DFT results

| Formula | System | Functional | Remark | Result |
|---|---|---|---|---|
| α-cristobalite SiO2(101) with 4.9 single silanols per nm² | O atom (in C4H11HfO3; bonded to C and Hf; one of 2 alike) of the adsorbed product of the step O-Hf(OEt)3* + H2O → O-Hf(OH)(OEt)2* + EtOH (earlier: Hf(OEt)4 monomer binds at O-H and loses OEt as EtOH), coverage 0.61 per nm² | r²SCAN on r²SCAN+rVV10 geometries | the product may have lower forms | O Bader charge (ground state) -1.22 e; final-state Bader charge of O, including the core-hole charge -0.69 e; ΔN_Bader of the adsorbate (core-hole state minus ground state, overestimates charge transfer) 0.14 |
| sapphire (Al2O3) | mercury substitutional on aluminum, charge -1, atom: O with 3 Al at 1.80 to 1.91 Å, 1 Hg at 2.08 Å and 1 O at 2.32 Å, 2.1 Å from the defect | r2SCAN | - | net Bader charge on O in the ground state -1.51 e; change in O Bader charge relative to the perfect crystal 0.16 e |